Simulation summary

Compound, Symmetry, Case, Theory, Remark, Result
In2Bi2Te5, P-3m1, "Zn substituting for In, 1 in 8", r2SCAN+D3(BJ), -, substitution energy 0.11 eV
trigonal CuSbSn, "P3m1, #156", -, r2SCAN+rVV10, -, average volume per atom 22.7 A^3/atom
hexagonal Au₃Rh₂Y₃, "P6̄2m, #189", -, PBEsol, -, average volume per atom 20.1 A^3/atom
monoclinic ordered Sn₀.₅Ge₀.₅SSe, "P2₁/m, #11", "sheet, 1-layer-thick film", r2SCAN, doubtful, ionization potential 6.45 eV
AgTl2AsSe4, P1, "neutral As-on-Se antisite (site 3 of 4), 32-atom cell", WC, "doubtful: the moment doesn't fit the electron count, so bands are partly filled on this k-mesh", net μ_spin per cell 0.830 μB; largest atomic spin magnetic moment 0.106 μB
monoclinic AlKS₂, "C2/c, #15", "(001) slab, film thickness 10.1 Å", r2SCAN, -, E_vac − E_CBM 2.20 eV
trigonal ordered In₀.₂₅Al₀.₇₅P₀.₂₅As₀.₇₅, "P3m1, #156", "(112̄0) slab, film thickness 4.0 Å", HSE06, -, average nearest-neighbor distance ⟨d_NN⟩ 2.387 Å; vertical distance between the film's topmost and bottommost nuclei 2.868 Å; minimum atomic pair distance r_min 2.296 Å
monoclinic Ge₆Se₅Te, "Cm, #8", "(010) slab, film thickness 11.9 Å", r2SCAN, -, ionization potential 5.13 eV
rock salt hafnium monocarbide, -, -, mBEEF, -, density of states N(E) averaged over approximately E_F ± 0.4 eV 0.122 states/eV per atom
HfSi2, C2/c, "Ga substituting for Si (next to 4 Hf and 4 Si), 1 in 20", vdW-DF2, -, density of states N(E) averaged over approximately E_F ± 0.4 eV 0.224 states/eV per atom
monoclinic B₄Mg₁₁N₁₂Sc, "Cm, #8", long dopant–dopant distance, PET-OMAD-S (machine-learned potential), -, pair interaction energy (negative = attractive) 1.162 eV
BeHgS2, Pna21, "(100) surface, 16.0 Å film", TM, -, E_vac − E_CBM 4.13 eV
hexagonal lanthanum(III) oxide, "P3̄m1, #164", "titanium-for-lanthanum substitution, 1 out of 18", r2SCAN, -, net μ_spin per cell 1 μB
low-cristobalite AlPO4, C2221, "(110) surface, 5.1 Å film", LAK, -, ionization potential 8.86 eV
L10 FeNi, "P4/mmm, #123", "(110) slab, film thickness 7.0 Å", r2SCAN+rVV10, doubtful: it includes the strain energy of another functional's geometry, specific surface energy 2.86 J/m^2
trigonal CuIn₂Ni₂, "P3̄m1, #164", "(101̄0) slab, film thickness 7.1 Å", LDA, doubtful: it includes the strain energy of another functional's geometry, specific surface energy 1.78 J/m^2